Simulation summary

PET-OMat-S (machine-learned potential) predicts that Ta2WTi2C5 [P3m1] (remark: doubtful: the cell is unstable against strain in DFT) has a G_VRH of 68.28 GPa, a Young's modulus (Voigt–Reuss–Hill average) of 188.5 GPa, a c11 of 461.9 GPa, a c12 of 143.3 GPa, a c13 of 132.7 GPa and a c33 of 650.6 GPa. PET-OMat-S+D3(BJ) (machine-learned potential) gives AgCuAl₂S₄ [I4̄2m] a G_VRH of 24.29 GPa, a Young's modulus (Voigt–Reuss–Hill average) of 66.38 GPa, a c11 of 102.2 GPa, a c12 of 74.93 GPa, a c13 of 71.08 GPa and a c33 of 107.8 GPa. DFT (PBEsol) gives MgCd₅S₄Te₂ [P1] a G_VRH of 16.04 GPa, a Young's modulus (Voigt–Reuss–Hill average) of 43.65 GPa, a Poisson's ratio νH in the Hill approximation of 0.361, a polycrystalline longitudinal elastic wave velocity vl of 3.862 km/s and a speed of sound (shear waves, polycrystal) of 1.802 km/s. PET-MAD-S 1.6 (machine-learned potential) predicts that NaAlAsH [P63mc] has a G_VRH of 26.97 GPa, a Young's modulus (Voigt–Reuss–Hill average) of 64.92 GPa, a c11 of 103.0 GPa, a c12 of 26.56 GPa, a c13 of 15.13 GPa and a c33 of 42.54 GPa. PET-OMAD-S (machine-learned potential) gives ZnAl₂SnSb₄ [I4̄2m] a G_VRH of 24.59 GPa, a Young's modulus (Voigt–Reuss–Hill average) of 62.60 GPa, a c11 of 66.64 GPa, a c12 of 35.32 GPa, a c13 of 35.10 GPa and a c33 of 69.83 GPa. PET-OMAD-S (machine-learned potential) predicts that MgTaPt₂ [P4/mmm] has a G_VRH of 80.83 GPa, a Young's modulus (Voigt–Reuss–Hill average) of 208.3 GPa, a c11 of 262.5 GPa, a c12 of 107.3 GPa, a c13 of 124.6 GPa and a c33 of 238.0 GPa. PET-OMat-S (machine-learned potential) gives In₅N₂As₃ [I4̄m2] a G_VRH of 28.98 GPa, a Young's modulus (Voigt–Reuss–Hill average) of 76.07 GPa, a c11 of 115.8 GPa, a c12 of 39.52 GPa, a c13 of 55.27 GPa and a c33 of 80.76 GPa. MACE-MPA-0 (machine-learned potential) predicts that Sr₂TiPbO₆ [Fm3̄m] has a G_VRH of 68.92 GPa, a Young's modulus (Voigt–Reuss–Hill average) of 177.4 GPa, a c11 of 253.3 GPa, a c12 of 81.74 GPa, a c44 of 59.51 GPa and a Poisson's ratio νH in the Hill approximation of 0.287. DFT (PBEsol) gives Hg6S3SeTe2 [P3m1] a G_VRH of 14.24 GPa, a Young's modulus (Voigt–Reuss–Hill average) of 39.00 GPa, a c11 of 69.86 GPa, a c12 of 42.96 GPa, a c13 of 35.65 GPa and a c33 of 80.53 GPa. PET-OMAD-S (machine-learned potential) gives InCdBiCl₆ [P312] a G_VRH of 5.09 GPa, a Young's modulus (Voigt–Reuss–Hill average) of 13.93 GPa, a c11 of 31.71 GPa, a c12 of 20.45 GPa, a c13 of 13.31 GPa and a c33 of 16.12 GPa. MACE-MPA-0 (machine-learned potential) predicts that K₂LiNbO₄ [I4̄] (remark: doubtful: it relaxed to a cell whose proportions differ from the given one's by over 8%) has a G_VRH of 13.19 GPa, a Young's modulus (Voigt–Reuss–Hill average) of 35.63 GPa, a c11 of 69.09 GPa, a c12 of 29.39 GPa, a c13 of 33.73 GPa and a c33 of 39.91 GPa. SG4 predicts that Na₃AgBr₃I [Pm3̄m] has a G_VRH of 11.13 GPa, a Young's modulus (Voigt–Reuss–Hill average) of 28.98 GPa, a c11 of 47.63 GPa, a c12 of 12.72 GPa, a c44 of 8.17 GPa and a frequency of the highest optical mode at Γ in the computed cell of 201.4 1/cm. DFT (PBEsol) gives SbTeSe [C2/m] a G_VRH of 11.17 GPa, a Young's modulus (Voigt–Reuss–Hill average) of 28.85 GPa, a Poisson's ratio νH in the Hill approximation of 0.291, a polycrystalline longitudinal elastic wave velocity vl of 2.459 km/s, a speed of sound (shear waves, polycrystal) of 1.334 km/s and an elastic Debye temperature θD of 144.3 K. MACE-MPA-0 (machine-learned potential) gives Mg₂Ir₂Al [Immm] a G_VRH of 52.37 GPa, a Young's modulus (Voigt–Reuss–Hill average) of 137.3 GPa, a Poisson's ratio νH in the Hill approximation of 0.311, a polycrystalline longitudinal elastic wave velocity vl of 4.623 km/s, a speed of sound (shear waves, polycrystal) of 2.423 km/s and an elastic Debye temperature θD of 313.0 K. GFN1-xTB (tight binding) gives Ga3BP4 [Amm2] a G_VRH of 41.00 GPa, a Young's modulus (Voigt–Reuss–Hill average) of 105.6 GPa, a Poisson's ratio νH in the Hill approximation of 0.287, an estimated Vickers hardness (empirical correlation) of 6.190 GPa, a polycrystalline longitudinal elastic wave velocity vl of 6.190 km/s and a speed of sound (shear waves, polycrystal) of 3.381 km/s. SevenNet-l3i5 (machine-learned potential) predicts that Cd₃Zn₃S₂Se₄ [Cm] has a G_VRH of 17.35 GPa, a Young's modulus (Voigt–Reuss–Hill average) of 46.91 GPa, a Poisson's ratio νH in the Hill approximation of 0.352, a polycrystalline longitudinal elastic wave velocity vl of 3.917 km/s, a speed of sound (shear waves, polycrystal) of 1.872 km/s and an elastic Debye temperature θD of 212.9 K. PET-OMat-S (machine-learned potential) gives Ta₂V₃Re [R3̄m] a G_VRH of 92.82 GPa, a Young's modulus (Voigt–Reuss–Hill average) of 244.6 GPa, a c11 of 328.1 GPa, a c12 of 152.2 GPa, a c13 of 169.8 GPa and a c33 of 383.5 GPa. MACE-MPA-0 (machine-learned potential) gives PdCu₄Sb [F4̄3m] a G_VRH of 32.35 GPa, a Young's modulus (Voigt–Reuss–Hill average) of 88.36 GPa, a c11 of 146.7 GPa, a c12 of 90.99 GPa, a c44 of 35.75 GPa and a Poisson's ratio νH in the Hill approximation of 0.366. PET-MAD-S 1.6+D3(BJ) (machine-learned potential) gives Na3LuI6 [R3] a G_VRH of 6.98 GPa, a Young's modulus (Voigt–Reuss–Hill average) of 18.35 GPa, a c11 of 23.61 GPa, a c12 of 11.20 GPa, a c13 of 13.32 GPa and a c33 of 26.88 GPa. PET-OMat-S+D3(BJ) (machine-learned potential) predicts that ScCu₂GaO₄ [P3̄m1] has a G_VRH of 43.64 GPa, a Young's modulus (Voigt–Reuss–Hill average) of 119.1 GPa, a c11 of 207.1 GPa, a c12 of 77.06 GPa, a c13 of 103.2 GPa and a c33 of 415.1 GPa. DFT (PBEsol) gives K3MoO3F3 [R3] a G_VRH of 15.55 GPa, a Young's modulus (Voigt–Reuss–Hill average) of 40.50 GPa, a c11 of 62.97 GPa, a c12 of 30.50 GPa and a c13 of 24.00 GPa. r2SCAN meta-GGA predicts that HgSnSe [P3m1] has a G_VRH of 8.24 GPa, a Young's modulus (Voigt–Reuss–Hill average) of 22.14 GPa, a c11 of 52.41 GPa, a c12 of 26.24 GPa and a c13 of 17.27 GPa. DFT (PBEsol) predicts that Ca₃Zr₂TiN₆ [C2/m] has a G_VRH of 134.3 GPa, a Young's modulus (Voigt–Reuss–Hill average) of 322.5 GPa, a Poisson's ratio νH in the Hill approximation of 0.201, a polycrystalline longitudinal elastic wave velocity vl of 8.612 km/s and a speed of sound (shear waves, polycrystal) of 5.271 km/s. Stillinger-Weber (force field) predicts that Cd₂HgZnS₄ [P4̄m2] has a G_VRH of 32.08 GPa, a Young's modulus (Voigt–Reuss–Hill average) of 83.31 GPa, a c11 of 123.1 GPa, a c12 of 37.12 GPa, a c13 of 49.36 GPa and a c33 of 102.6 GPa. MACE-MPA-0 (machine-learned potential) predicts that NiRh₂ [Immm] has a G_VRH of 108.4 GPa, a Young's modulus (Voigt–Reuss–Hill average) of 283.5 GPa, a Poisson's ratio νH in the Hill approximation of 0.307, a polycrystalline longitudinal elastic wave velocity vl of 5.942 km/s, a speed of sound (shear waves, polycrystal) of 3.134 km/s and an elastic Debye temperature θD of 440.7 K. EAM (force field) predicts that Ti₈Mo₂CuNi [I4/mmm] has a G_VRH of 48.61 GPa, a Young's modulus (Voigt–Reuss–Hill average) of 129.7 GPa, a c11 of 226.7 GPa, a c12 of 57.65 GPa, a c13 of 117.6 GPa and a c33 of 140.9 GPa. DFT (PBEsol) predicts that NbRuP [F4̄3m] has a G_VRH of 73.99 GPa, a Young's modulus (Voigt–Reuss–Hill average) of 199.3 GPa, a c11 of 289.8 GPa, a c12 of 181.2 GPa and a c44 of 91.04 GPa. DFT (PBEsol) predicts that Hg3Zn2S5 [Imm2] has a G_VRH of 21.73 GPa, a Young's modulus (Voigt–Reuss–Hill average) of 58.82 GPa, a Poisson's ratio νH in the Hill approximation of 0.353, a polycrystalline longitudinal elastic wave velocity vl of 3.827 km/s and a speed of sound (shear waves, polycrystal) of 1.822 km/s. PET-MAD-S 1.6 (machine-learned potential) predicts that Li2ThPbSe4 [P2/m] has a G_VRH of 21.58 GPa, a Young's modulus (Voigt–Reuss–Hill average) of 54.56 GPa, a Poisson's ratio νH in the Hill approximation of 0.264, a polycrystalline longitudinal elastic wave velocity vl of 3.261 km/s, a speed of sound (shear waves, polycrystal) of 1.847 km/s and an elastic Debye temperature θD of 208.5 K. SevenNet-0 (machine-learned potential) gives Lu₃Cu₂AgO₆ [C2/m] a G_VRH of 27.47 GPa, a Young's modulus (Voigt–Reuss–Hill average) of 76.26 GPa, a frequency of the highest optical mode at Γ in the computed cell of 651.8 1/cm, an alloy formation enthalpy from the R3̄m parent compounds LuCuO₂ and LuAgO₂ of 15.09 meV per atom, a Poisson's ratio νH in the Hill approximation of 0.388 and a polycrystalline longitudinal elastic wave velocity vl of 4.364 km/s. PET-OMAD-S (machine-learned potential) predicts that Na₂CaSnCl₆ [R3] has a G_VRH of 8.77 GPa, a Young's modulus (Voigt–Reuss–Hill average) of 23.57 GPa, a c11 of 36.93 GPa, a c12 of 20.64 GPa, a c13 of 20.25 GPa and a c33 of 31.04 GPa. DFT (PBEsol) gives K3Sb [P63/mmc] a G_VRH of 6.82 GPa, a Young's modulus (Voigt–Reuss–Hill average) of 17.40 GPa, a c11 of 24.78 GPa, a c12 of 11.49 GPa and a c13 of 3.90 GPa.